First-principles data

formula, symmetry, case, method, remark, full width at half maximum of the emission band at 0 K for electron capture at charge 0 [eV], full width at half maximum of the emission band at 0 K for hole capture at charge -1 [eV]
tungstenite (tungsten disulfide), "P63/mmc, No. 194", "Ti-on-W substitution, spin magnetic moments of 0 and 1 μB in charge states 0 and -1, respectively", r2SCAN, such values missed their lab check, 0.03, 0.03